DFT results

* orthorhombic yttrium manganese silicide YMn₂Si₂ (Fmmm, No. 69): r²SCAN V/N 15.8 Å^3/atom